{"formula": "the reaction CH3CN* + O* → CH2CN* + OH* on Cu(111)", "xc": "r²SCAN+rVV10//rev-vdW-DF2", "remark": "not checked against measurements", "reaction energy for separately adsorbed reactants and products [eV]": -0.18}
{"formula": "dried amorphous SiO₂ surface exposing strained Si sites (free OH density 1.4 nm⁻²)", "case": "reaction Mo(CO)6 → MoC6O6* (in which the surface's Si-O bond parts), 1.45 nm² cell", "xc": "optB88-vdW//r²SCAN+rVV10", "remark": "not checked against measurements; one patch of a glass that a learned potential made; the slab has a lower form", "energy of the adsorbed products relative to the separated reactants [eV]": -0.25}